- ScInN2 (space group R-3m): PBE elastic constant C13 88.82 GPa, elastic constant C33 339.5 GPa, elastic constant C44 76.89 GPa
- wurtzite ZnO (space group P63mc): PBE computed smallest direct gap 0.792 eV; vs lab value: band gap = 3.37 eV (wurtzite)